{"formula": "isolated slab with 6 metal-atom layers built from bulk ferroelectric Pca21 ZrO₂ in the (001) orientation", "case": "polar direction c, O exchanged for NH at a coverage of 2 per 27 Å² per face, face signs follow the as-cut polarization", "xc": "r²SCAN+rVV10", "remark": "not checked against measurements; the film left that phase as it relaxed, and what it became depends on the search", "interlayer relaxation between cation layers 1 and 2 relative to the bulk (numbered from the positive polar surface) [%]": -1.0, "interlayer relaxation between cation layers 2 and 3 relative to the bulk (numbered from the positive polar surface) [%]": 3.1, "interlayer relaxation between cation layers 3 and 4 relative to the bulk (numbered from the positive polar surface) [%]": 3.0, "interlayer relaxation between cation layers 4 and 5 relative to the bulk (numbered from the positive polar surface) [%]": 3.1, "interlayer relaxation between cation layers 5 and 6 relative to the bulk (numbered from the positive polar surface) [%]": -1.0}
{"formula": "a free-standing (-111) film of 10 cation layers cut from monoclinic (P21/c) HfO2", "case": "bare", "xc": "r²SCAN+rVV10", "remark": "this method missed its lab check", "expansion (+) or contraction (−) of the 1–2 cation layer spacing relative to bulk (numbering starts at the outermost layer, both faces averaged) [%]": 0.5, "expansion (+) or contraction (−) of the 2–3 cation layer spacing relative to bulk (numbering starts at the outermost layer, both faces averaged) [%]": 0.2, "expansion (+) or contraction (−) of the 3–4 cation layer spacing relative to bulk (numbering starts at the outermost layer, both faces averaged) [%]": 0.1, "expansion (+) or contraction (−) of the 4–5 cation layer spacing relative to bulk (numbering starts at the outermost layer, both faces averaged) [%]": 0.1, "expansion (+) or contraction (−) of the 5–6 cation layer spacing relative to bulk (numbering starts at the outermost layer, both faces averaged) [%]": 0.1}
{"formula": "a free-standing (100) film of 6 cation layers cut from monoclinic (P21/c) Hf0.5Zr0.5O2", "case": "Hf and Zr in alternate planes, bare", "xc": "r²SCAN+rVV10", "remark": "this method missed its lab check", "expansion (+) or contraction (−) of the 1–2 cation layer spacing relative to bulk (numbering starts at the outermost layer, both faces averaged) [%]": -2.1, "expansion (+) or contraction (−) of the 2–3 cation layer spacing relative to bulk (numbering starts at the outermost layer, both faces averaged) [%]": 0.2, "expansion (+) or contraction (−) of the 3–4 cation layer spacing relative to bulk (numbering starts at the outermost layer, both faces averaged) [%]": -0.3}
{"formula": "wurtzite ZnO (10-10) slab model (space group P63mc, 6 cation layers, no substrate)", "case": "2×1 surface unit cell, area 34 Å², H₂O adsorbed on both sides, 3 on each", "xc": "r²SCAN+rVV10", "remark": "not checked against measurements", "expansion (+) or contraction (−) of the 1–2 cation layer spacing relative to bulk (numbering starts at the outermost layer, both faces averaged) [%]": 0.3, "expansion (+) or contraction (−) of the 2–3 cation layer spacing relative to bulk (numbering starts at the outermost layer, both faces averaged) [%]": 0.1, "expansion (+) or contraction (−) of the 3–4 cation layer spacing relative to bulk (numbering starts at the outermost layer, both faces averaged) [%]": 0.0}